Simulation summary

Li₄BaBi₂ (10-10) (space group R-3m, rhombohedral), 7.0 Å thick layer / r2SCAN (remark: doubtful: the cells may differ in a second way, such as a distortion that only some of them made, so their differences needn't come from the stated change) / electron affinity 2.83 eV
Li₄OBr₂ (space group I4/mmm, tetragonal) / HSE12s / computed smallest direct gap 6.388 eV
CoNiAs (space group F-43m), (110) surface, 9.5 Å film / PET-OMat-S (machine-learned potential) / surface energy 1.36 J/m²
Nb2CSe2 (space group C2/m) / HSE06+D3(BJ) / computed band gap 0.00 eV